Computed values

compound  case  theory  remark  segregation energy from its most stable site in bulk W (negative if bound) (most stable site) [eV]
C in the core of the Σ5 (001) CSL twist boundary in bcc W  1.0 solutes per nm² of boundary  DFT (PBEsol)  the same calculation in r2SCAN missed its lab check  -3.70